Simulation summary

[DFT (r2SCAN)] VAg in P4/nmm, under an applied pressure of 16 GPa: calculated band-gap energy = 0.00 eV
[PET-MAD-S 1.6 (machine-learned potential)] Ac4Se3STe2 in Cm, -0.5% uniaxial strain along [010]: volume = 35.5 Å^3/atom
[evGW0@r²SCAN] AlSbO4 in Cmcm, on the lattice of AlAsO4: calculated lowest direct bandgap = 4.183 eV
[DFT (r2SCAN)] K3Ag3AsP in R3m: crystallographic density Dx = 4.202 g/cm3, average nearest-neighbor distance = 2.835 Å, lattice constant a = 5.952 Å, c = 21.13 Å, P–neighbour distance averaged over the 3 closest atoms = 2.457 Å, As–neighbour distance averaged over the 3 closest atoms = 2.556 Å
[r²SCAN+rVV10] In2SnCl2Br2 in C2/m: heat of formation = -0.98 eV atom⁻¹
[rev-vdW-DF2] MgRhCuSn in F-43m: softest optical mode frequency at q = 0 (negative if unstable) = 101.0 cm⁻¹
[DFT (PBEsol)] AuInSb in P4/nmm: B0 = 79 GPa
[PET-OMat-S (machine-learned potential)] Cd2HgSeTe2 in Cm, [001]–[010] shear strain: +2.25%: softest optical mode frequency at q = 0 (negative if unstable) = 26.87 cm⁻¹
[DFT (r2SCAN)] SrTiF6 in R-3m, (0001) plane strained biaxially by -0.75% (remark: without LO-TO splitting): maximum zone-center phonon frequency (no LO-TO splitting) = 638 cm⁻¹
[DD-RSH-CAM] CaO, (111) plane strained biaxially by -0.8%: calculated lowest direct bandgap = 7.577 eV; vs experiment: unstrained CaO (NaCl structure, Fm-3m): smallest direct gap 6.88 eV (2 K, at X)
[DFT (PBEsol)] BaSrH3Br in C2/m (remark: doubtful): electron effective mass = 0.51 m_e
[r²SCAN+rVV10] HfSnS4 in C2/c: hole conductivity effective mass (directional harmonic mean) = 0.791 m_e
[DFT (r2SCAN)] BaMgBiF in P4/nmm, -2% biaxial strain in the (001) plane: volume = 26.5 Å^3/atom
[hybrid DFT (HSE06)] chalcopyrite ZnGeP2, (110) plane strained biaxially by -1%: calculated band-gap energy = 1.90 eV; vs experiment: unstrained ZnGeP2 (I-42d): band gap 2.2 eV
[DFT-LDA] Pb3Zn2S5 in C2/m: calculated band-gap energy = 0.30 eV
[AK13] H4NF in P-43m, [110]–[001] shear strain: +3%: calculated band-gap energy = 8.70 eV
[vdW-DF3-opt2] ZrSSe in Pmn21, on the lattice of TiSSe: near-Fermi-level density of states (DOS, window half-width ≈ 0.4 eV) = 0.208 states/eV per atom
[hybrid DFT (HSE06)] Ta2Cr in P4/nmm: heat of formation = 0.42 eV atom⁻¹
[PBE0] K2BeO2 in I4/mmm: calculated band-gap energy = 4.95 eV
[WC] MnCoNiMg in F-43m: near-Fermi-level density of states (DOS, window half-width ≈ 0.2 eV) = 0.521 states/eV per atom, avg. Fermi velocity vF = 1.728 10⁵ m/s, spin polarization near the Fermi level = 59.63 %, largest atomic spin magnetic moment = 2.792 μB
[PET-OMAD-S (machine-learned potential)] BaCu2S2 in I41/amd, (001) plane strained biaxially by -1%: E_strain = 1.020 meV/atom, average in-plane normal stress (+ tensile, − compressive) = -0.693 GPa
[hybrid DFT (HSE06)] ordered Al0.25Ga0.75Te in Pm-3m (remark: doubtful): enthalpy of mixing ΔH_mix from the Fm-3m end members GaTe and AlTe = -10.93 meV/atom
[SOGGA11] Mg2ZrIn in P4/mmm: softest optical mode frequency at q = 0 (negative if unstable) = 123.7 cm⁻¹
[PET-OMat-S (machine-learned potential)] Ag4SiGeTe6 in Cm: heat of formation = -0.09 eV atom⁻¹